Computed values

| Crystal | Space group | Case | Functional | Magnetic moment of Sc (at the transition state) [μB] | Relaxation volume (at the transition state) [Å³] | Shortest Sc-V distance (at the transition state) [Å] | Shortest Sc-Al distance (at the transition state) [Å] |
|---|---|---|---|---|---|---|---|
| V2AlC | P63/mmc | Sc migration by the vacancy mechanism, on Al's site, paired with a vacancy of Al | DFT (r2SCAN) | 0 | 7.6 | 2.72 | 2.85 |